Simulation summary

Crystal	Method	Remark	Shortest distance to an Mo atom at the most stable adsorption site [Å]	Height above the topmost atom of the clean surface at the most stable adsorption site [Å]	Bader charge at the most stable site [e]	Unsigned Hirshfeld spin moment of the adatom in its ground-state adsorption site [μ_B]
Ru_1 on Mo(100)	GGA-PBEsol	a lower site may have been missed	2.53	1.31	-0.73	0.00